| compound | space group | system | functional | remark | result |
|---|---|---|---|---|---|
| MoSi2 | I4/mmm | free-standing 1.19 nm thick (101) film, 12 atomic layers, both faces Si-terminated and cut 0.99 Å above the next Mo layer, with 7.4 Cl atoms/nm² adsorbed in an ordered layer on the top face | r²SCAN | this method missed its lab check on elements' work functions | (Φ_top + Φ_bottom)/2 4.63 eV |
| AuAl2 | Fm-3m | free-standing 0.35 nm thick (111) film, 3 atomic layers, both faces Al-terminated and cut 0.87 Å above the next Au layer | PBEsol on rescaled r²SCAN geometries | this method missed its lab check on elements' work functions | work function Φ 4.21 eV |
| layer of adsorbed AlCl on aluminum-terminated Ni2Al3 (10-11) | - | 1.21 nm² cell | rev-vdW-DF2 | - | work function Φ at 0.8 nm⁻² 4.76 eV; layer-averaged Bader charge of the adsorbates at a surface density of 0.8 nm⁻² -0.21 e; work function Φ at 5.8 nm⁻² 5.22 eV; layer-averaged Bader charge of the adsorbates at a surface density of 5.8 nm⁻² -0.26 e; work function Φ at 8.3 nm⁻² 5.08 eV; layer-averaged Bader charge of the adsorbates at a surface density of 8.3 nm⁻² -0.19 e |
| atomic C adsorbed on the Al/Cu-terminated (001) surface of η2-CuAl (axis setting b < c < a) | - | 1.23 nm² cell | rev-vdW-DF2 | the surface itself rearranges; lies above a mixture of thinner and denser layers in rev-vdW-DF2 | work function Φ at 8.9 nm⁻² 4.29 eV; layer-averaged Bader charge of the adsorbates at a surface density of 8.9 nm⁻² -2.19 e |